Task: estimate the DFT (PBEsol) result for the TiTa2Nb2N5(100) surface [C2/m, no. 12] (13.9-Å-thick slab).
Answer: density of states within about 0.2 eV of the Fermi level 0.390 states/eV per atom

Task: estimate the DFT (PBE) result for a (010) film of Ba3Al2Si2 (about 10 Å thick).
Answer: density of states within about 0.2 eV of the Fermi level 0.727 states/eV per atom

Q: What does DFT (PBE) give for the WMoSi4(110) surface [C2/m, no. 12] (8.9-Å-thick slab)?
A: The density of states within about 0.2 eV of the Fermi level is 0.476 states/eV per atom.

Task: estimate the DFT (PBEsol) result for the (10-10) surface of YSc2N3 [P-3m1] (5.6 Å film).
Answer: density of states within about 0.2 eV of the Fermi level 0.457 states/eV per atom

Task: estimate the DFT-LDA result for the WMo4(110) surface [I4/m, no. 87] (4.9-Å-thick slab).
Answer: density of states within about 0.2 eV of the Fermi level 1.049 states/eV per atom

Task: estimate the RPBE result for VIrO4 [Cmmm, no. 65].
Answer: density of states within about 0.2 eV of the Fermi level 0.504 states/eV per atom

Task: estimate the DFT-LDA result for the FeB-type hafnium monosilicide(100) surface (3.4-Å-thick slab).
Answer: density of states within about 0.2 eV of the Fermi level 0.810 states/eV per atom

Task: estimate the DFT (PBEsol) result for the bcc molybdenum(111) surface (6.3-Å-thick slab).
Answer: density of states within about 0.2 eV of the Fermi level 1.058 states/eV per atom

Q: What does optB88-vdW give for IrCoGeSi [P2_1, no. 4]?
A: The density of states within about 0.2 eV of the Fermi level is 0.352 states/eV per atom.

Task: estimate the r2SCAN meta-GGA result for a (100) slab of umangite (Cu3Se2) (9.4-Å-thick slab).
Answer: density of states within about 0.2 eV of the Fermi level 0.677 states/eV per atom

Q: What does DFT (PBE) give for the ZrTi2N3(10-10) surface [P-3m1, no. 164] (5.4-Å-thick slab)?
A: The density of states within about 0.2 eV of the Fermi level is 0.543 states/eV per atom.

Q: What does DFT (PBEsol) give for the NiSn(110) surface [Pnma, no. 62] (9.6-Å-thick slab)?
A: The density of states within about 0.2 eV of the Fermi level is 0.512 states/eV per atom.

Q: What does DFT (PBE) give for a film, in (100) orientation, of indium bismuthide (InBi) (ca. 12 Å thick) (remark: doubtful)?
A: The density of states within about 0.2 eV of the Fermi level is 0.567 states/eV per atom.

Q: What does DFT-LDA give for a sheet of Cu2STe [P4mm] (3 layers)?
A: The density of states within about 0.2 eV of the Fermi level is 0.631 states/eV per atom.

Q: What does DFT (PBEsol) give for the Ti4SiPd(11-20) surface [P-6m2, no. 187] (9.0-Å-thick slab)?
A: The density of states within about 0.2 eV of the Fermi level is 1.531 states/eV per atom.

Q: What does r2SCAN meta-GGA give for the (100) surface of CoNiSi2 [P21] (8.8 Å film)?
A: The density of states within about 0.2 eV of the Fermi level is 0.528 states/eV per atom.

Task: estimate the rev-vdW-DF2 result for the (110) surface of WGeSi [I4mm] (11.5 Å film).
Answer: density of states within about 0.2 eV of the Fermi level 0.579 states/eV per atom

Q: What does r2SCAN meta-GGA give for a film, in (110) orientation, of metallic lithium (Li) (approx. thickness 11 Å, Mg instead of the outermost Li)?
A: The density of states within about 0.2 eV of the Fermi level is 0.496 states/eV per atom.

Q: What does AM05 give for the L11 NiCu(10-10) surface [R-3m, no. 166] (4.3-Å-thick slab)?
A: The density of states within about 0.2 eV of the Fermi level is 1.203 states/eV per atom, the spin polarisation near the Fermi level is -61.09 % and the largest spin moment on one atom is 0.583 μB.

Q: What does DFT (PBEsol) give for the Cr3S4-type tricobalt tetraselenide(001) surface (15.8-Å-thick slab)?
A: The density of states within about 0.2 eV of the Fermi level is 0.829 states/eV per atom, the spin polarisation near the Fermi level is -5.74 % and the largest spin moment on one atom is 0.519 μB.

Q: What does WC give for the (110) surface of Mo2Cr [I4/mmm] (8.7 Å film) (remark: doubtful)?
A: The density of states within about 0.2 eV of the Fermi level is 1.044 states/eV per atom.

Q: What does DFT (PBEsol) give for Ni3Al4 [C2/m, no. 12]?
A: The density of states within about 0.2 eV of the Fermi level is 0.499 states/eV per atom.

Q: What does DFT (PBEsol) give for the hcp metallic rhodium(0001) surface (8.8-Å-thick slab) (remark: doubtful: the k-mesh, or the interpolation on it, may be too coarse)?
A: The density of states within about 0.2 eV of the Fermi level is 1.924 states/eV per atom.

Task: estimate the DFT (PBE) result for the CoPtSi4(11-20) surface [R-3m, no. 166] (7.7-Å-thick slab).
Answer: density of states within about 0.2 eV of the Fermi level 0.451 states/eV per atom

Task: estimate the DFT-LDA result for rock-salt hafnium mononitride [Fm-3m, no. 225].
Answer: density of states within about 0.2 eV of the Fermi level 0.301 states/eV per atom and mean Fermi velocity 11.00 10⁵ m/s

Task: estimate the DFT-LDA result for the (010) surface of C54 TiSi2 [Fddd] (10.3 Å film).
Answer: density of states within about 0.2 eV of the Fermi level 0.525 states/eV per atom

Task: estimate the DFT (PBEsol) result for the (110) surface of RhNiAl2 [P4/mmm] (8.4 Å film).
Answer: density of states within about 0.2 eV of the Fermi level 0.471 states/eV per atom

Task: estimate the DFT (PBEsol) result for a (100) slab of dimanganese arsenide (Mn2As) [P4/nmm, no. 129] (7.1-Å-thick slab).
Answer: density of states within about 0.2 eV of the Fermi level 0.733 states/eV per atom, spin polarisation near the Fermi level -0.88 % and largest spin moment on one atom 2.894 μB

Q: What does DFT (PBEsol) give for the ZrTiSi2(100) surface [Pmn2_1, no. 31] (7.4-Å-thick slab)?
A: The density of states within about 0.2 eV of the Fermi level is 0.609 states/eV per atom.

Q: What does DFT (PBEsol) give for the MnFeB2(100) surface [Pmn2_1, no. 31] (8.9-Å-thick slab)?
A: The density of states within about 0.2 eV of the Fermi level is 0.572 states/eV per atom, the spin polarisation near the Fermi level is -50.13 % and the largest spin moment on one atom is 2.456 μB.

Task: estimate the DFT (PBE) result for the Ta2NbC3(010) surface [Immm, no. 71] (4.5-Å-thick slab).
Answer: density of states within about 0.2 eV of the Fermi level 0.370 states/eV per atom

Q: What does DFT (PBEsol) give for a film, in (111) orientation, of MgZr3 (approx. thickness 10 Å, Sc instead of the outermost Mg)?
A: The density of states within about 0.2 eV of the Fermi level is 1.246 states/eV per atom.